Calculated properties

r2SCAN+rVV10 gives the reaction Si2H6(g) + H* → SiH3* + SiH4(g) (exchange with a surface group; the molecule's Si atom gives one of its own H atoms to the leaving group, and takes the surface's) at a surface Si atom on hydrogen-passivated silicon (001) 2×1 surface at −1.5% strain parallel to the surface (2.29 nm² supercell) (remark: not checked against measurements) an Ea (relative to the adsorbed state) of 1.85 eV, an energy of the transition state above the separated reactants of 1.53 eV, a reverse barrier height with respect to the products in their adsorbed state of 1.96 eV and an overall kinetic barrier for reaction and desorption (largest cumulative climb between any state and a later one) of 1.85 eV. RPBE//r2SCAN+rVV10 predicts that the etch step (*O)3SiH + HCl(g) → (*O)3SiCl + H2(g) (HCl replacing H) on single-silanol-terminated (101) surface of α-cristobalite SiO2 with a hydroxyl density of 4.9 nm⁻² (cell area 1.63 nm²) (remark: r2SCAN+rVV10 missed its lab check on barriers) has a forward barrier from the adsorbed state of 1.92 eV, a ΔETS vs. isolated reactants of 1.75 eV and an energy barrier for the back reaction from the adsorbed product complex of 2.39 eV. rev-vdW-DF2//r2SCAN+rVV10 gives the reaction tBuCOOH → O2CtBu* + H* (by O-H scission, opening one of the surface's Si-N bonds; tBuCOOH = pivalic acid) on amorphous Si3N4 with 4.3 NH2 and 4.3 NH per nm² (1.16 nm² cell) (remark: r2SCAN+rVV10 missed its lab check on barriers; its edge-sharing tetrahedra may be unusually reactive; one patch of a glass that a learned potential made; the slab has a lower form) an activation energy Ea referenced to the adsorbed state of 0.45 eV and a saddle-point energy relative to the isolated reactants of -0.55 eV. ωB97M-V//r2SCAN+rVV10 with a CCSD(T) cluster correction predicts that the reaction H* + H* → H2(g) (recombinative desorption) at the two atoms of one dimer (Si-H and Si-H) on H-covered Si0.5Ge0.5(001)-2×1, strained to the lattice of Si (−2.0%) (2.36 nm² cell) (remark: r2SCAN+rVV10 missed its lab check on barriers; one random arrangement of the alloy) has an Ea of 2.93 eV and a reverse barrier height with respect to the products in their adsorbed state of 0.75 eV.